Simulation summary

Within DFT-r2SCAN, cubic perovskite caesium magnesium chloride is found to have a formation energy per atom of -2.24 eV/atom.